Formula; Space group; Case; Method; Calculated band gap [eV]
O5SbTa; No. 107; at 1.5 GPa; optB88-vdW; 1.92
BGaPSb; No. 156; -1.6% biaxial strain in the (10-10) plane; HSE06@PBE; 0.96
Li-In-Pt-Sn compound LiInPtSn; No. 216; -; r2SCAN; 0.00
GeN8Si2SnZn4; No. 1; -; HSE06@PBE; 3.32